DFT results

Al3Rh2Hf3 in P-62m, neutral Rh on the Hf site, 24-atom supercell, elemental reference states by DFT (PBEsol) -> E_f 0.6 eV
Ni3CuAl2 in Cmmm, neutral Ni vacancy (next to 6 Al, 2 Cu and 4 Ni), 36-atom cell, from the pure elements by r2SCAN+rVV10 (remark: doubtful: it includes the strain energy of another functional's geometry) -> E_f 1.6 eV
AlAu5 in P-62m, neutral interstitial H, 36-atom simulation cell, Au-rich chemical potentials by BEEF-vdW (remark: doubtful: it includes the strain energy of another functional's geometry) -> E_f 1.5 eV
Sr2GeTe4 in Ama2, neutral Te vacancy (site 2 of 3), 28-atom cell, from the pure elements by r2SCAN+SOC (remark: doubtful: it includes the strain energy of another functional's geometry) -> E_f 1.7 eV
HfSc2B6 in P6/mmm, neutral Sc vacancy defect, 27-atom supercell, elemental reference states by mBEEF (remark: doubtful: it includes the strain energy of another functional's geometry) -> E_f 5.1 eV
ordered GaTe0.375Se0.125S0.5 in P1, neutral Te interstitial, 32-atom supercell, elemental reference states by r2SCAN+D3(BJ) (remark: doubtful: it includes the strain energy of another functional's geometry) -> E_f 1.9 eV
In3TiSc12 in P4/mmm, neutral Sc on the In site (site 2 of 2), 32-atom supercell, elemental reference states by HSE06 hybrid DFT (remark: doubtful: it includes the strain energy of another functional's geometry) -> E_f 1.8 eV
CrPt2 in Fmmm, neutral Pt vacancy, 36-atom cell, Cr-rich by MACE-MPA-0 (machine-learned potential) -> E_f 1.6 eV
HSbS2 in P-1, neutral S vacancy defect (next to 1 Sb), 32-atom supercell, elemental reference states by PET-OMat-S+D3(BJ) (machine-learned potential) -> E_f 1.5 eV
ordered Ge0.4Si0.6 in Cm, neutral Ge vacancy defect (site 3 of 4), 30-atom simulation cell, Ge-rich chemical potentials by SCAN (remark: doubtful: it includes the strain energy of another functional's geometry) -> E_f 3.8 eV
Ru9MoNb2 in P4/mmm, neutral Mo vacancy defect, 48-atom supercell, elemental reference states by PET-OMAD-S (machine-learned potential) -> E_f 4.0 eV
Bi2Se3 in P-1, neutral interstitial Cu, 30-atom simulation cell, Bi-rich chemical potentials by vdW-DF3-opt2 (remark: doubtful: it includes the strain energy of another functional's geometry) -> E_f 0.7 eV
Ga3ZnIr4Ca2 in P-4m2, neutral Ir on the Zn site, 40-atom supercell, elemental reference states by HSE06 hybrid DFT (remark: doubtful: it includes the strain energy of another functional's geometry) -> E_f 1.2 eV
SmC3O6H3 in R3m, neutral interstitial Li, 26-atom supercell, elemental reference states by MACE-MPA-0 (machine-learned potential) -> E_f -0.9 eV
RhAg3Zn4 in P4/mmm, neutral Zn vacancy (next to 8 Ag and 6 Zn), 32-atom cell, from the pure elements by MACE-MPA-0 (machine-learned potential) -> E_f 0.6 eV
NiFe2Hf3 in P4/mmm, neutral Hf vacancy defect (next to 8 Fe), 24-atom supercell, elemental reference states by LAK (remark: doubtful: it includes the strain energy of another functional's geometry) -> E_f 3.6 eV
Ga5CoU in P4/mmm, neutral Ga vacancy defect (12-fold site), 28-atom supercell, elemental reference states by mBEEF (remark: doubtful: it includes the strain energy of another functional's geometry) -> E_f 2.0 eV
Pt12W in Im-3, neutral interstitial C, 26-atom simulation cell, W-rich chemical potentials by DFT (PBEsol) -> E_f 1.8 eV
SnZrHf in Pnma, neutral Sn vacancy defect, 24-atom supercell, elemental reference states by OFR2 (remark: doubtful: it includes the strain energy of another functional's geometry) -> E_f 3.8 eV
Sc4InS2 in Cmcm, neutral S vacancy, 28-atom cell, from the pure elements by AM05 (remark: doubtful: it includes the strain energy of another functional's geometry) -> E_f 4.7 eV
CoCaC2O6 in R-3, neutral Co vacancy defect, 40-atom supercell, elemental reference states by r2SCAN meta-GGA (remark: doubtful) -> E_f 3.8 eV
Pt5S4Se6 in P-3m1, neutral S interstitial, 45-atom cell, from the pure elements by optB88-vdW (remark: doubtful: it includes the strain energy of another functional's geometry) -> E_f 1.5 eV
PdRh2Si2 in P4/mbm, neutral interstitial C, 30-atom supercell, elemental reference states by PET-OMAD-S (machine-learned potential) -> E_f 3.5 eV
SnCsFBr2 in P-1, neutral Cs vacancy defect, 30-atom supercell, elemental reference states by HSE06 hybrid DFT -> E_f 4.1 eV
pseudo-hollandite Cr5TlSe8, neutral Se vacancy defect (site 4 of 4), 28-atom supercell, elemental reference states by DFT-LDA (remark: doubtful: it includes the strain energy of another functional's geometry) -> E_f 2.4 eV
PbSnSSe in P2/m, neutral Pb interstitial, 32-atom cell, from the pure elements by rMS-RPBEl (remark: doubtful: it includes the strain energy of another functional's geometry) -> E_f 2.6 eV
Cu2Pt9Ta in P4/mmm, neutral Pt vacancy defect (site 1 of 4), 24-atom supercell, elemental reference states by r2SCAN+SOC (remark: doubtful: it includes the strain energy of another functional's geometry) -> E_f 1.5 eV
SnCd2O4 in C2/m, neutral Cd on the Sn site, 28-atom supercell, elemental reference states by PET-OMat-S (machine-learned potential) -> E_f 4.6 eV
Ni3IrSi2 in Pmc2_1, neutral Si vacancy defect (next to 1 Ir and 8 Ni), 24-atom supercell, elemental reference states by r2SCAN meta-GGA -> E_f 3.3 eV
Au7Pt in Fm-3m, neutral Pt vacancy defect, 32-atom simulation cell, Au-rich chemical potentials by PET-OMAD-S (machine-learned potential) -> E_f 0.9 eV
CaInGe in P63/mmc, neutral Ca-on-In antisite, 36-atom cell, from the pure elements by r2SCAN+SOC (remark: doubtful: it includes the strain energy of another functional's geometry) -> E_f 0.3 eV
SnCa2S4 in Ama2, neutral Sn vacancy defect, 28-atom supercell, elemental reference states by DFT (PBEsol) -> E_f 3.2 eV